Simulation summary

clean RuAl(110) slab, C atom (bonded to 2 H and 2 C; C-C 1.50 to 1.52 Å) of intact adsorbed Ru(EtCp)2, surface coverage 1.00 nm⁻² / RPBE ΔSCF on r²SCAN+rVV10 geometries (remark: not checked against measurements; partly dissociated, with a bond stretched by over 18%; at best metastable, as a reacted form is lower) / core-level C 1s binding-energy shift (relative to C bonded to 2 H and 2 C in gaseous Ru(EtCp)2, after adding the adsorbate-free surface's work function) -0.66 eV
monoclinic (P21/c) ZrO2 with Ba on 9.38% of the cation sites and compensating vacancies on 4.69% of the O sites, stress-free, one quasi-random Zr29Ba3O61 cell / GGA-PBEsol (remark: not checked against measurements) / ε∞ (mean) 5.18